| Crystal | Space group | System | Method | Remark | Result |
|---|---|---|---|---|---|
| wurtzite ZnO | P63mc | Cu on Zn's site next to a vacancy of Zn, charge -2, spin 1/2, about Cs symmetry, nucleus: O with 1 Cu at 1.92 Å and 3 Zn at 1.94 to 1.98 Å, 1.92 Å from the atom with the most spin | r²SCAN on HSE06 geometries | - | e²qQ/h for ¹⁷O -0.58 MHz; spin density integrated over the atom's Voronoi cell 0.050 electrons |
| HfZrO4 | Pc, No. 7 | nitrogen at an interstitial site, polar orthorhombic phase, Hf and Zr in alternate (001) planes, charge 0, spin 1/2, about C1 symmetry, nucleus: O with 1 N at 1.34 Å, 2 Zr at 2.10 to 2.16 Å and 1 Hf at 2.74 Å, 1.34 Å from the atom with the most spin | r²SCAN on HSE06 geometries | - | e²qQ/h for ¹⁷O -9.68 MHz; spin density integrated over the atom's Voronoi cell 0.183 electrons |
| rock-salt MgO | - | hydrogen-vacancy pair (H_i–Vac_Mg), charge +1, spin 1, about Cs symmetry, nucleus: O with 5 Mg at 2.12 to 2.24 Å, with the most spin | r²SCAN on HSE06 geometries | HSE06, which gave the structure, may spread the hole too far | e²qQ/h for ¹⁷O -10.9 MHz; spin density integrated over the atom's Voronoi cell 0.609 electrons |
| bixbyite In2O3 | - | hydrogen-vacancy pair (H_i–Vac_In), charge -1, spin 1/2, on the In site with 6 O at a mean 2.19 Å, about C1 symmetry, nucleus: O with 4 In at 2.17 to 2.26 Å, 2.67 Å from the atom with the most spin | r²SCAN on HSE06 geometries | this charge is never the stable one | e²qQ/h for ¹⁷O -0.97 MHz; spin density integrated over the atom's Voronoi cell 0.087 electrons |
| m-HfO2 | - | substitutional chromium impurity at the hafnium site, charge 0, spin 1, about C1 symmetry, nucleus: O with 1 Cr at 1.80 Å and 2 Hf at 2.14 to 2.18 Å, 1.8 Å from the atom with the most spin | r²SCAN on HSE06 geometries | - | e²qQ/h for ¹⁷O -2.88 MHz; spin density integrated over the atom's Voronoi cell -0.034 electrons |
| α-Al2O3 | R-3c, No. 167 | vacancy-germanium pair (Vac_O–Ge_Al), charge -2, spin 1/2, about C1 symmetry, nucleus: O with 4 Al at 1.86 to 1.96 Å, 3.0 Å from the atom with the most spin | r²SCAN on HSE06 geometries | - | e²qQ/h for ¹⁷O 1.90 MHz; spin density integrated over the atom's Voronoi cell 0.024 electrons |
| alpha-quartz SiO2 | P3221 | Al on Si's site, charge 0, spin 1/2, about C1 symmetry, nucleus: O with 1 Si at 1.60 Å and 1 Al at 1.71 Å, 2.67 Å from the atom with the most spin | PBEsol on HSE06 geometries | HSE06, which gave the structure, may spread the hole too far; the sign means little, as η is near 1 | e²qQ/h for ¹⁷O -2.43 MHz |
| InGaZnO4 | P2/m | Ga on Zn's site next to interstitial O, Ga and Zn ordered in rows, charge 0, spin 1/2, about C1 symmetry, nucleus: O with 2 Ga at 1.82 to 1.88 Å and 1 Zn at 2.05 Å, 2.42 Å from the atom with the most spin | r²SCAN on HSE06 geometries | this charge is never the stable one | e²qQ/h for ¹⁷O 4.03 MHz; spin density integrated over the atom's Voronoi cell 0.037 electrons |
| rutile (TiO2) | - | substitutional copper impurity at the titanium site, charge 0, spin 3/2, about C1 symmetry, nucleus: O with 2 Ti at 1.88 to 1.93 Å and 1 Cu at 1.99 Å, 1.99 Å from the atom with the most spin, mean of 3 alike | r²SCAN on HSE06 geometries | a lower, rearranged state exists | e²qQ/h for ¹⁷O -3.62 MHz; spin density integrated over the atom's Voronoi cell 0.149 electrons |
| sinoite (Si2N2O) | - | hydrogen-aluminum pair (H_i–Al_Si), charge +1, spin 1/2, about C1 symmetry, nucleus: O with 2 Si at 1.60 to 1.64 Å, 2.64 Å from the atom with the most spin | r²SCAN on HSE06 geometries | - | e²qQ/h for ¹⁷O -4.61 MHz; spin density integrated over the atom's Voronoi cell 0.032 electrons |
| HfSiO4 | I41/amd, No. 141 | hafnium vacancy defect, charge -3, spin 1/2, about Cs symmetry, nucleus: O with 1 Si at 1.69 Å and 1 Hf at 2.35 Å, with the most spin | r²SCAN on HSE06 geometries | this charge is never the stable one | e²qQ/h for ¹⁷O -12.8 MHz; spin density integrated over the atom's Voronoi cell 0.781 electrons |
| monoclinic Ga2O3 | - | carbon at an interstitial site, charge +3, spin 1/2, about Cs symmetry, nucleus: O with 1 C at 1.37 Å and 2 Ga at 1.97 to 2.15 Å, 1.37 Å from the atom with the most spin, mean of 2 alike | HSE | this charge is never the stable one; the sign means little, as η is near 1 | e²qQ/h for ¹⁷O 7.86 MHz; nuclear quadrupole coupling asymmetry η 0.94 |
| hexagonal La2O3 | P-3m1 | vacancy of La, charge 0, spin 1/2, about C1 symmetry, nucleus: O with 1 O at 1.33 Å and 5 La at 2.78 to 2.91 Å, 1.33 Å from the atom with the most spin | HSE | a lower, rearranged state exists; the state is in doubt; the sign means little, as η is near 1 | e²qQ/h for ¹⁷O -13.8 MHz; nuclear quadrupole coupling asymmetry η 0.97 |
| tetragonal SrTiO3 | I4/mcm | vacancy of Ti, charge -1, spin 1/2, about C1 symmetry, nucleus: O with 1 Ti at 1.76 Å and 4 Sr at 2.58 to 2.71 Å, 3.47 Å from the atom with the most spin | r²SCAN on HSE06 geometries | this charge is never the stable one; the state is in doubt; some of the distortion may be the host's own | e²qQ/h for ¹⁷O 1.82 MHz; spin density integrated over the atom's Voronoi cell 0.013 electrons |
| zinc-blende SiGe | - | oxygen-hydrogen pair (O_i–H_i), an ordered alloy, charge 0, spin 1/2, about Cs symmetry, nucleus: O with 1 Si at 1.63 Å and 1 Ge at 1.85 Å, part of the defect, 2.6 Å from the atom with the most spin | HSE | this charge is never the stable one; the sign means little, as η is near 1 | e²qQ/h for ¹⁷O -4.99 MHz; nuclear quadrupole coupling asymmetry η 0.99 |
| rutile GeO2 | - | germanium vacancy defect, charge 0, spin 1, about Cs symmetry, nucleus: O with 3 Ge at 1.85 to 1.94 Å, 3.7 Å from the atom with the most spin, mean of 2 alike | r²SCAN on HSE06 geometries | a lower, rearranged state exists; the state is in doubt; the ground state is unsure | e²qQ/h for ¹⁷O 7.58 MHz; spin density integrated over the atom's Voronoi cell 0.015 electrons |
| monoclinic ZrO2 | - | substitutional carbon impurity at the oxygen site, charge +2, spin 1, on the O site with 3 Zr at a mean 2.09 Å, about C1 symmetry, nucleus: O with 4 Zr at 2.13 to 2.32 Å, 2.58 Å from the atom with the most spin | r²SCAN on HSE06 geometries | this charge is never the stable one; the ground state is unsure | e²qQ/h for ¹⁷O -0.94 MHz; spin density integrated over the atom's Voronoi cell 0.041 electrons |